Simulation summary

[DFT-r2SCAN] geikielite (MgTiO3), (0001) surface, 9.4-Å-thick slab: VBM depth below vacuum = 4.49 eV